LDA predicts that a CuInP2S6-type monolayer of CuInP2S6 at the transition state of uniform reversal with its dipole like the polar form's (the polar form is taken with its dipole pointing up, in an applied vertical field D/ε0, positive upward, atoms held fixed) (remark: not checked against measurements) has an energy relative to its polar form at -2 V/nm of 201.13 meV per 10-atom cell, an energy relative to its polar form at -1 V/nm of 207.70 meV per 10-atom cell, an energy relative to its polar form at -0.4 V/nm of 211.72 meV per 10-atom cell, an energy relative to its polar form at 0 V/nm of 214.43 meV per 10-atom cell, an energy relative to its polar form at 0.4 V/nm of 217.17 meV per 10-atom cell and an energy relative to its polar form at 1 V/nm of 221.33 meV per 10-atom cell.